DFT results

r2SCAN+rVV10 gives Ba2CuAsP in Pmmn an electrons per atom (filled shells, Ba 5p) of 6.0, a band centre from the Fermi level (filled shells, Ba 5p) of -13.11 eV, an electrons per atom (filled shells, Cu 3d) of 9.7, a band centre from the Fermi level (filled shells, Cu 3d) of -2.82 eV, an electrons per atom (filled shells, As 4s) of 1.8 and a band centre from the Fermi level (filled shells, As 4s) of -9.64 eV.
DFT-r2SCAN gives Ba4PdIn in C2/c, No. 15 an electrons per atom (filled shells, Ba 5p) of 6.0, a band centre from the Fermi level (filled shells, Ba 5p) of -14.51 eV, an electrons per atom (filled shells, Pd 4d) of 9.7, a band centre from the Fermi level (filled shells, Pd 4d) of -2.83 eV, an electrons per atom (filled shells, In 5s) of 1.7 and a band centre from the Fermi level (filled shells, In 5s) of -4.96 eV.
r2SCAN+rVV10 gives Ba3Ir in Cmmm a mean Bader basin volume (Ba) of 50.0 Å³ and a mean Bader basin volume (Ir) of 45.0 Å³.
DFT-r2SCAN gives PdPt3Sb2 in C2/m, No. 12 an interband ε2 (0.5 eV) of 94, an interband ε2 (0.75 eV) of 59, an interband ε2 (1 eV) of 41, an interband ε2 (1.25 eV) of 34, an interband ε2 (1.5 eV) of 29 and an interband ε2 (2 eV) of 20.
DFT-r2SCAN predicts that Sr2OsO6 in P21/c has a volume of 15 Å³/atom.
r2SCAN+rVV10 predicts that C13H14FNO7S in P21, No. 4 has an electron density of states mass of 8.6 m_e, an effective density of conduction states at 300 K of 6.3e+20 per cm³, a distance to the next conduction band of 0.00 eV, a hole mass of 48 m_e, a hole density of states mass of 16 m_e and an effective density of valence states at 300 K of 1.5e+21 per cm³.
DFT-r2SCAN predicts that YScMg in Cmcm, No. 63 has a unscreened plasma energy of free electrons of 2.69 eV, a least unscreened plasma energy over polarisations of 1.68 eV, a lowest plasmon of 11.65 eV, a plasmonic quality −ε1/ε2 at 633 nm of 0.11, a sunlight absorbed by an opaque piece of 43 % and a daylight through a 10 nm film of 25 %.
DFT-r2SCAN gives orthorhombic NiGe in Pnma a mean interband ε2 from 800 to 2500 nm of 24.
r2SCAN shifted to the HSE06 gap predicts that Ti2Sn3O10 in Cmm2, No. 35 has a refractive index at long wavelengths of 2.12, an electronic permittivity of 4.48, a refractive index at 589 nm of 2.18, a birefringence at long wavelengths of 0.138, a birefringence at 589 nm of 0.146 and a Abbe number of 25.
r2SCAN+rVV10 predicts that BNH3F3 in Pbca has a calculated least direct gap of 8.62 eV.
DFT-r2SCAN predicts that CaLa2Ag6 in P6/mmm, No. 191 has a colour CIELAB (L*) of 83, a colour CIELAB (a*) of -1, a colour CIELAB (b*) of 12 and a colour CIELAB (C*) of 12.
DFT-r2SCAN predicts that BaMgZn2Al in I-4m2, No. 119 has a bulk modulus of 44 GPa.
DFT-r2SCAN gives CrNb3Se6 in P6322 an electrons per atom (filled shells, Cr 3d) of 4.8, a band centre from the Fermi level (filled shells, Cr 3d) of -2.86 eV, an electrons per atom (filled shells, Nb 4d) of 4.2, a band centre from the Fermi level (filled shells, Nb 4d) of -2.98 eV, an electrons per atom (filled shells, Se 4p) of 4.4 and a band centre from the Fermi level (filled shells, Se 4p) of -3.98 eV.
DFT-r2SCAN gives NiIr2Ga3 in P4/mmm, No. 123 a unscreened plasma energy of free electrons of 4.89 eV, a least unscreened plasma energy over polarisations of 4.78 eV, a lowest plasmon of 20.32 eV, a plasmonic quality −ε1/ε2 at 633 nm of 0.14, a sunlight absorbed by an opaque piece of 43 % and a daylight through a 10 nm film of 34 %.
r2SCAN shifted to the HSE06 gap gives Li2ScO2F in Pmmn, No. 59 an onset of direct absorption at 1 per μm of 6.58 eV, a calculated onset above band gap of 0.39 eV, an onset of direct absorption at 10 per μm of 6.86 eV, a direct absorption at 589 nm of 0.00 per μm and an efficiency of an ideal solar cell 0.5 μm thick by direct absorption of 0.0 %.
r2SCAN+rVV10 predicts that Ba4Ge2Bi5 in P2/m, No. 10 has a resistivity times mean free path along worst axis of 44.5 ×10⁻¹⁶ Ω m².
DFT-r2SCAN predicts that YAg5Zn2 in Immm, No. 71 has an energy of formation of -0.1 eV/atom.
r2SCAN+rVV10 gives C3H7O2N in P-1, No. 2 an elastic constant (C24) of -8.2 GPa, an elastic constant (C25) of -2.6 GPa, an elastic constant (C26) of -0.3 GPa, an elastic constant (C34) of -0.4 GPa, an elastic constant (C35) of 1.4 GPa and an elastic constant (C36) of -0.2 GPa.
DFT-r2SCAN predicts that Ti2V2Ru in I4/mmm has an elastic constant (C11) of 290 GPa, an elastic constant (C12) of 96.2 GPa, an elastic constant (C13) of 83.9 GPa, an elastic constant (C33) of 233 GPa, an elastic constant (C44) of 72.1 GPa and an elastic constant (C66) of 80.4 GPa.
r2SCAN+rVV10 predicts that FrHgI3 in C2/m, No. 12 has a volume of 46 Å³/atom.
DFT-r2SCAN gives La3PdGa10 in Pmmm, No. 47 a unscreened plasma energy of free electrons of 3.29 eV, a least unscreened plasma energy over polarisations of 1.95 eV, a lowest plasmon of 13.54 eV, a sunlight absorbed by an opaque piece of 43 %, a daylight through a 10 nm film of 21 % and a width of hyperbolic range of 0.00 eV.
DFT-HSE06 gives Y4Al4O11 in Pm, No. 6 a calculated band gap of 2.8 eV.
DFT-r2SCAN predicts that Mg2ZnSnF8 in Cmmm has an electron mass (along c) of 0.57 m_e, an electron mass (along b) of 0.89 m_e and an electron mass (along a) of 0.91 m_e.
DFT-r2SCAN gives full-Heusler Co2MnSn a permittivity at 633 nm (ε1) of 15 and a permittivity at 633 nm (ε2) of 12.